Computed values

crystal  space group  system  functional  result
tetragonal Mn2FePtNi2  #99  (110) surface plane, 7.7 Å thin film  r2SCAN  density of states within about 0.2 eV of the Fermi level 0.471 states/eV per atom; spin polarisation near the Fermi level -43.08 %; largest spin moment on one atom 4.289 μB
monoclinic RuNi4Al5  #12  (100) surface plane, 11.8 Å thin film  HISS  density of states within about 0.2 eV of the Fermi level 0.261 states/eV per atom
monoclinic Ta4Mo3  #12  (100) surface plane, 10.1 Å thin film  LDA  density of states within about 0.2 eV of the Fermi level 0.861 states/eV per atom
rhombohedral Mg4NiCu2  #166  (0001) surface plane, 21.0 Å thin film  LDA  density of states within about 0.2 eV of the Fermi level 0.435 states/eV per atom